With GGA-PBEsol, we obtain for a neutral Cu interstitial in SrGeF6 in R-3 (32-atom cell) a maximum atomic displacement in the host lattice of 1.278 angstrom.
With r2SCAN meta-GGA, we obtain for a neutral Au vacancy (8-fold site) in LaAu5Ga2Sn in P4/mmm (36-atom cell) a maximum atomic displacement in the host lattice of 0.275 angstrom.
With r2SCAN meta-GGA, we obtain for neutral interstitial potassium (K_i) in KTiF2Cl2 in P4/mmm, no. 123 (24 atoms per supercell) a maximum atomic displacement in the host lattice of 1.923 angstrom.
Calculations on neutral oxygen at an interstitial site (O_i) in InAl5N5P in P3m1, no. 156 (48 atoms per supercell) with r2SCAN meta-GGA yield a maximum atomic displacement in the host lattice of 0.598 angstrom.
Calculations on neutral interstitial arsenic (As_i) in Bi4As3 (bismuth arsenide) in R-3m, no. 166 (28 atoms per supercell) with r2SCAN meta-GGA yield a maximum atomic displacement in the host lattice of 0.825 angstrom.
Calculations on a neutral O interstitial in MgZnSe2 in Cm (24-atom cell) with r2SCAN meta-GGA yield a maximum atomic displacement in the host lattice of 1.183 angstrom.
With r2SCAN meta-GGA, we obtain for neutral interstitial tellurium (Te_i) in CsLaTe2 (cesium lanthanum telluride) in P6_3/mmc, no. 194 (32 atoms per supercell) a maximum atomic displacement in the host lattice of 3.079 angstrom.
With HSE06 hybrid DFT, we obtain for a neutral selenium monovacancy (VSe) in Sr2SnS3Se in Ama2, no. 40 (28 atoms per supercell) a maximum atomic displacement in the host lattice of 0.405 angstrom.
With r2SCAN meta-GGA, we obtain for a neutral Zr interstitial in Zr6MnIn2 in P-62m (27-atom cell) a maximum atomic displacement in the host lattice of 0.567 angstrom.
With r2SCAN meta-GGA, we obtain for a neutral Ir vacancy in ZrTiIr2Co2Zn2 in P-4m2 (32-atom cell) a maximum atomic displacement in the host lattice of 0.160 angstrom.
With r2SCAN meta-GGA, we obtain for a neutral Ga vacancy (site 3 of 3) in ZrCu6Ga6 in C2/m (26-atom cell) a maximum atomic displacement in the host lattice of 0.175 angstrom.
Calculations on neutral helium at an interstitial site (He_i) in intermetallic CaMg11Pd in P-1, no. 2 (26 atoms per supercell) with r2SCAN meta-GGA yield a maximum atomic displacement in the host lattice of 0.335 angstrom.
Calculations on a neutral Ga vacancy (next to 2 Ga) in Sr3PdGa3 in P-1 (28-atom cell) with r2SCAN meta-GGA yield a maximum atomic displacement in the host lattice of 0.270 angstrom.
With r2SCAN meta-GGA, we obtain for neutral argon at an interstitial site (Ar_i) in intermetallic LaIr6Sn4 in P-6m2, no. 187 (33 atoms per supercell) a maximum atomic displacement in the host lattice of 1.760 angstrom.
With r2SCAN meta-GGA, we obtain for a neutral Nb vacancy (site 5 of 5) in TaNb14Sb in P4/mmm (32-atom cell) a maximum atomic displacement in the host lattice of 0.163 angstrom.
With r2SCAN meta-GGA, we obtain for a neutral C interstitial in Zr4NiS8 in C2/m (26-atom cell) a maximum atomic displacement in the host lattice of 0.469 angstrom.
With r2SCAN meta-GGA, we obtain for neutral hydrogen at an interstitial site (H_i) in ZrRhAs (zirconium rhodium arsenide) in P31m, no. 157 (27 atoms per supercell) a maximum atomic displacement in the host lattice of 0.250 angstrom.
Calculations on neutral interstitial lanthanum (La_i) in intermetallic LaFeIn5 in P4/mmm, no. 123 (28 atoms per supercell) with GGA-PBEsol (remark: not the ground state) yield a maximum atomic displacement in the host lattice of 0.686 angstrom.
With r2SCAN meta-GGA, we obtain for a neutral oxygen monovacancy (VO) (3-fold site) in LaBi2AlO6 (lanthanum bismuth aluminum oxide) in R3, no. 146 (30 atoms per supercell) a maximum atomic displacement in the host lattice of 0.874 angstrom.
Calculations on a neutral Na interstitial in CsNaTlBi in R3m (32-atom cell) with r2SCAN meta-GGA yield a maximum atomic displacement in the host lattice of 0.956 angstrom.
With r2SCAN meta-GGA, we obtain for neutral fluorine at an interstitial site (F_i) in intermetallic Cs2Ga3 in Fmmm, no. 69 (30 atoms per supercell) a maximum atomic displacement in the host lattice of 0.503 angstrom.
With r2SCAN meta-GGA, we obtain for a neutral Cu interstitial in CsKZn2As2 in P-3m1 (24-atom cell) a maximum atomic displacement in the host lattice of 0.357 angstrom.
Calculations on neutral oxygen at an interstitial site (O_i) in intermetallic ScZrRuGa in P4mm, no. 99 (32 atoms per supercell) with r2SCAN meta-GGA yield a maximum atomic displacement in the host lattice of 0.369 angstrom.
With HSE06 hybrid DFT, we obtain for neutral interstitial oxygen (O_i) in strontium stannate (SrSnO3) in C222_1, no. 20 (40 atoms per supercell) a maximum atomic displacement in the host lattice of 0.755 angstrom.
Calculations on neutral carbon at an interstitial site (C_i) in intermetallic Ir4Co in C2/m, no. 12 (30 atoms per supercell) with r2SCAN meta-GGA yield a maximum atomic displacement in the host lattice of 0.108 angstrom.
Calculations on a neutral As interstitial in Cs2Sr2AsBi in P4mm (24-atom cell) with HSE06 hybrid DFT yield a maximum atomic displacement in the host lattice of 0.867 angstrom.
Calculations on a neutral oxygen monovacancy (VO) (site 1 of 3) in SrIrZnO5 (strontium iridium zinc oxide) in C2/c, no. 15 (32 atoms per supercell) with r2SCAN meta-GGA yield a maximum atomic displacement in the host lattice of 0.952 angstrom.
With r2SCAN meta-GGA, we obtain for a neutral Pd interstitial in Sr2PdIn2Sn4 in I4/mmm (36-atom cell) a maximum atomic displacement in the host lattice of 0.344 angstrom.
With r2SCAN meta-GGA, we obtain for neutral boron at an interstitial site (B_i) in Mg3Ni4P4 (magnesium nickel phosphide) in C2/m, no. 12 (33 atoms per supercell) a maximum atomic displacement in the host lattice of 0.568 angstrom.
Calculations on neutral oxygen at an interstitial site (O_i) in intermetallic BaPt2CuGa4 in R-3m, no. 166 (32 atoms per supercell) with r2SCAN meta-GGA yield a maximum atomic displacement in the host lattice of 0.188 angstrom.
With GGA-PBEsol, we obtain for neutral hydrogen at an interstitial site (H_i) in Ag2Te2Se in P-1, no. 2 (30 atoms per supercell) a maximum atomic displacement in the host lattice of 1.417 angstrom.
Calculations on neutral carbon at an interstitial site (C_i) in VPd6Sb (vanadium palladium antimonide) in P4/mmm, no. 123 (32 atoms per supercell) with r2SCAN meta-GGA yield a maximum atomic displacement in the host lattice of 0.333 angstrom.